DFT results

Formula	Space group	System	Method	Result
TiZr8	P6/mmm	-	r2SCAN+SOC	density of states within about 0.2 eV of the Fermi energy 0.918 states/eV per atom
V4Os3Co	P4/mmm, #123	-	r2SCAN	density of states within about 0.2 eV of the Fermi energy 0.739 states/eV per atom; spin polarization near the Fermi level 60.19 %; largest atomic spin magnetic moment 1.453 μ_B
MgPd5Al4	P4/mmm, #123	-	LDA	density of states within about 0.2 eV of the Fermi energy 0.334 states/eV per atom
Au2AgSn4	R-3m, #166	-	SCAN	density of states within about 0.2 eV of the Fermi energy 0.363 states/eV per atom
PtAgCuAl	Pmmm	+1.6% biaxial strain in the (001) plane	WC	density of states within about 0.2 eV of the Fermi energy 0.372 states/eV per atom; average vF 7.076 10⁵ m/s
Ba2SrTlO	P4/mmm, #123	-	WC	density of states within about 0.2 eV of the Fermi energy 0.688 states/eV per atom
SrZrSb	I4/mmm	+2.4% biaxial strain in the (001) plane	LDA	density of states within about 0.2 eV of the Fermi energy 0.965 states/eV per atom; direction-averaged in-plane stress σip (positive for tension) 2.485 GPa
LuGa2	P6/mmm, #191	-	mBEEF	density of states within about 0.2 eV of the Fermi energy 0.358 states/eV per atom; average vF 7.227 10⁵ m/s